Compound, Symmetry, System, Functional, Remark, Surface energy [J/m2], expt.
Tl2ZrF6, P-3m1, "(10-10) surface, 10.5 Å film", r2SCAN, -, 0.15, -
W3Al8, C2/m, "(100) surface plane, slab thickness = 8.9 Å", PBEsol, -, 2.46, -
SnPtO4, Cmmm, "(100) surface, 13.1 Å film", HSE06, doubtful: it includes the strain energy of another functional's geometry, 1.72, -
Ca2MgNi2, Immm, "(100) surface, 8.3 Å film", PET-OMat-S (machine-learned potential), -, 0.84, -
Ni2AuGa, Pmma, "(001) surface, 12.3 Å film", HSE06, doubtful: it includes the strain energy of another functional's geometry, 1.45, -
MgAl2GeO6, C2/c, "(001) surface plane, slab thickness = 10.0 Å", HISS, doubtful: it includes the strain energy of another functional's geometry, 1.18, -
SrBiAs, Cmcm, "(001) surface, 6.5 Å film", HSE06, doubtful: it includes the strain energy of another functional's geometry, 0.56, -
Hf2FeIn, P4/mmm, "(110) surface plane, slab thickness = 6.4 Å", r2SCAN, -, 1.60, -
Nb2V3Mo2, R-3m, "(10-11) surface, 7.5 Å film", r2SCAN, -, 2.93, -
SrCa2Ga2, P4/mbm, "(100) surface plane, slab thickness = 12.3 Å", PBEsol, -, 0.68, -
ScAu2Zn, Fm-3m, "(110) surface, 6.9 Å film", PBEsol, -, 1.19, -
LaRu2P2, I4/mmm, "(101) surface plane, slab thickness = 11.3 Å", PET-OMat-S (machine-learned potential), -, 1.48, -
Nb4V2Mo3, P-3m1, "(10-10) surface plane, slab thickness = 15.5 Å", HSE06, doubtful: it includes the strain energy of another functional's geometry, 2.90, -
Rh2ZnGe, Fm-3m, "(110) surface plane, slab thickness = 8.4 Å", PET-MAD-S 1.6 (machine-learned potential), -, 1.41, -
BaMg2Zn2Ge2, R-3m, "(11-20) surface plane, slab thickness = 6.7 Å", r2SCAN, -, 0.57, -
ZrAuIn, P6_3/mmc, "(11-20) surface plane, slab thickness = 4.8 Å", r2SCAN+SOC, doubtful: it includes the strain energy of another functional's geometry, 1.31, -
NbRh, P4/mmm, "(101) surface plane, slab thickness = 11.4 Å", PBEsol, "doubtful: the cells may differ in a second way, such as a distortion that only some of them made, so their differences needn't come from the stated change", 2.45, -
Zr2ZnN, Cmcm, "(100) surface plane, slab thickness = 8.1 Å", HSE06, doubtful: it includes the strain energy of another functional's geometry, 2.16, -
HfTa2MoC4, C2/m, "(010) surface plane, slab thickness = 7.9 Å", PBEsol, -, 3.45, -
CaF2, Fm-3m, "(311) surface, 8.2 Å film", r2SCAN+rVV10, -, 1.29, CaF2 (Fm-3m): surface energy 0.45 J/m² (298 K)
AuCuIn4, P4/mmm, "(101) surface, 11.1 Å film", HSE06, doubtful: it includes the strain energy of another functional's geometry, 0.69, -
BaCu2Ga5, Immm, "(010) surface plane, slab thickness = 7.1 Å", PBEsol, -, 1.03, -
La2IrAg, R-3m, "(11-20) surface, 4.2 Å film", vdW-DF-cx, -, 1.19, -
U2N3, P-3m1, "(0001) surface, 11.3 Å film", PBEsol, -, 1.33, -
RaAs2O6, P-31m, "(10-11) surface plane, slab thickness = 10.4 Å", PET-MAD-S 1.6 (machine-learned potential), -, 0.62, -
Pd2In3, P4/mbm, "(100) surface plane, slab thickness = 10.9 Å", HSE06, doubtful: it includes the strain energy of another functional's geometry, 0.90, -
cesium hexafluoroaurate, R-3m, "(11-20) surface plane, slab thickness = 12.1 Å", r2SCAN, -, 0.10, -
CoAg, P-3m1, "(10-10) surface plane, slab thickness = 7.0 Å", MACE-MPA-0 (machine-learned potential), -, 0.94, -
Zn2Ga3Al3, Immm, "(010) surface, 9.9 Å film", PBEsol, -, 0.85, -
molybdenum diphosphide, Cmc2_1, "(100) surface plane, slab thickness = 4.7 Å", r2SCAN+rVV10, -, 2.62, -
Pt2NiCu3, C2/m, "(110) surface plane, slab thickness = 10.1 Å", vdW-DF-C09, doubtful: it includes the strain energy of another functional's geometry, 2.84, -
Sc2HfIr2, P-3m1, "(11-20) surface, 4.5 Å film", optB88-vdW, doubtful: it includes the strain energy of another functional's geometry, 1.73, -